[rev-vdW-DF2] atomic B on the Ta(110) surface, 1.6 B atoms/nm², most stable site: max. host atom displacement = 0.32 Å, elastic energy of the host crystal = 0.55 eV
[PBEsol] wurtzite indium nitride (P6_3mc, hexagonal), F_N defect, charge +2 (remark: the host's gap nearly or wholly closes in this functional): F–In bond-stretching stiffness for each of the 3 In atoms closest to F = 0.5 eV/Å², k_stretch(F–In) for the 4th nearest In = 0.0 eV/Å²
[rev-vdW-DF2//r2SCAN+rVV10] rearranged bare monoclinic HfO2(001) after replacement of 5.7 O/nm² with 2 F each, reaction O(surface) + 2 HF(g) → 2 F(surface) + H2O(g), 1.05 nm² cell (remark: not checked against measurements): coverage-averaged reaction energy, 0 → this coverage = -2.18 eV, average ΔE of reaction over the coverage range from 2.8 per nm² to the present coverage = -1.80 eV
[ωB97M-V/SMD//B3LYP-D4] aqueous cleavage of the Si-O bond of Si(OSi(OH)3)(OH)2-OSi(OH)3 (a cluster model of SiO2) by H3PO4, 3 further explicit waters, etchant at 1 mol/L, associative path (remark: this method missed its lab check): activation free energy at 25 °C (largest rise from the reactants or any earlier minimum) = 63.3 kJ/mol, lg(k/s⁻¹) per bond from Eyring theory at 25 °C and c(etchant) = 1 mol/L = 1.7, log_10 of the per-bond second-order Eyring rate constant (M⁻¹ s⁻¹) at 25 °C in the dilute limit = 1.7
[PBEsol ΔSCF on r2SCAN+rVV10 geometries] clean Mo(110) surface, F atom (bonded to Si, and to Mo of the surface; one of 3 alike) of intact adsorbed SiF4, coverage 0.89 per nm² (remark: its lab check passed, but had no case like this; at best metastable, as a reacted form is lower): E_B(F 1s) (E_F = 0, calibrated to one experimental line) = 685.20 eV
[r2SCAN+rVV10] CoCp(CO)2 adsorbed on a free monolayer of MoS2, coverage 0.72 per nm², intact: shortest adsorbate-surface Co(ads)···S(surf) contact (non-bonded) = 3.88 Å, largest adsorption-induced change in Co-C bond length = 0.043 Å, largest C-C bond length change upon adsorption = 0.024 Å
[optB88-vdW//r2SCAN+rVV10] clean Ru(0001) surface, reaction [C6H15O3Si]* + Hf(MeCp)2Me(OMe) → Me* + [C6H15O3Si]Hf(MeCp)2(OMe)* (Hf(MeCp)2Me(OMe) = methoxo(methyl)bis(methylcyclopentadienyl)hafnium) at a full inhibitor layer of trimethoxy(propyl)silane (bound by Si(nPr)(OMe)3 → SiC6H15O3* + ½ H2; 1.9 per nm²), 1.57 nm² cell (remark: not checked against measurements): transition-state energy relative to the separated reactants = 1.21 eV, activation barrier from the adsorbed state = 2.21 eV, ΔE_r for forming the adsorbed products from the non-interacting reactants = 0.03 eV
[ωB97M-V//ωB97X-D3(BJ)] gas-phase silylation CoCp(CO)2 + SiH4 → Co(SiH3)(CO)2 + CpH: Eckart tunneling correction factor at 100 °C for the highest transition state on the triplet path = 1, Eckart tunneling correction factor at 200 °C for the highest transition state on the triplet path = 1, Eckart tunneling correction factor at 300 °C for the highest transition state on the triplet path = 1, Eckart tunneling correction factor at 400 °C for the highest transition state on the triplet path = 1
[LAK on r2SCAN geometries] In-Ga-Zn oxide (amorphous, 4:1:1 metal atomic ratio), O atom (bonded to 3 In and 1 Zn; 3.12 Å from the defect) at interstitial H (charge -1; as H on metal; nearest metals In at 1.8 Å, In at 2.0 Å, In at 2.9 Å, In at 3.0 Å and Ga at 3.0 Å) (remark: such values missed their lab check; a learned potential made the glass; usually not the lowest form at this charge): nuclear quadrupole coupling constant C_Q of ¹⁷O = 2.59 MHz
[transition-state theory on ωB97M-V//r2SCAN+rVV10 with a CCSD(T) cluster correction] otherwise H-covered Si(001) with a (2×1) reconstruction, reaction SiH3CH3(g) → SiH2CH3* + H* (dissociative adsorption) at the two atoms of one dimer (bare Ge and bare Ge), 2.36 nm² cell (remark: r2SCAN+rVV10 missed its lab check on barriers): decadic logarithm of the rate per available site in 1/s, from the gas phase over the barrier, at 1 Torr and 400 °C = 0.2, decadic logarithm of the rate per available site in 1/s, from the gas phase over the barrier, at 1 Torr and 600 °C = 0.7, decadic logarithm of the rate per available site in 1/s, from the gas phase over the barrier, at 1 Torr and 800 °C = 1.0, decadic logarithm of the rate per available site in 1/s, from the gas phase over the barrier, at 1 Torr and 1000 °C = 1.3, log10 of the rate coefficient in s⁻¹ for crossing the barrier out of the adsorbed state at 400 °C = 7.6, log10 of the rate coefficient in s⁻¹ for crossing the barrier out of the adsorbed state at 600 °C = 8.6
[HSE06] β-silicon nitride, Ir_Si defect, net spin 1 μB at charge 0 and 2 μB at charge -1 (remark: the spin is unsure): ε(0/−1) − E_v = 2.74 eV, E_c − ε(0/−1) = 3.03 eV
[rev-vdW-DF2] CH2C adsorbed on Si-terminated Mo3Si(110): shortest C–Si bond length between adsorbate and surface = 1.86 Å, shortest C–Mo bond length between adsorbate and surface = 2.14 Å, d(C–C) in the adsorbate = 1.40 Å, max. C-H bond length (adsorbate) = 1.10 Å